{"compound": "wurtzite aluminium nitride", "system": "defect pair of a Sc dopant on an Al site and a C dopant on a N site, charge 0, spin 1/2, about C3v symmetry, nucleus: Al with 3 N at 1.88 to 1.90 Å and 1 C at 1.95 Å, 1.95 Å from the atom with the most spin, mean of 3 alike", "method": "HSE", "aluminum-27 nuclear quadrupole coupling eQV_zz/h [MHz]": 3.07, "η": 0.73, "site spin magnetisation (Voronoi-cell integration) [electrons]": 0.007, "Ns↑ − Ns↓ in the atom's PAW sphere [electrons]": -0.003, "net p-electron spin within the atom's projector augmented-wave sphere [electrons]": -0.003, "integrated d spin density inside the atomic PAW sphere [electrons]": 0.006}
{"compound": "alpha-aluminium oxide", "system": "Cr dopant on an Al site, charge -1, spin 2, about C1 symmetry, nucleus: Al with 6 O at 1.85 to 1.99 Å, 3.47 Å from the atom with the most spin", "method": "PBEsol on HSE06 geometries", "aluminum-27 nuclear quadrupole coupling eQV_zz/h [MHz]": -5.65, "site spin magnetisation (Voronoi-cell integration) [electrons]": 0.004}